Computed values

hydroxylated (-111) facet of monoclinic HfO₂ carrying 2.3 terminal OH per nm², 2.3 bridging OH per nm² and 2.3 H₂O per nm², etch step *Hf + *OH + HF(g) + HF(g) → *Hf-F + HF(g) + H2O(g) (HF turning OH into H2O, with a second HF as the proton's relay), 1.31 nm² supercell by r2SCAN+rVV10 → d_Hf-F (new bond, product) 1.99 angstrom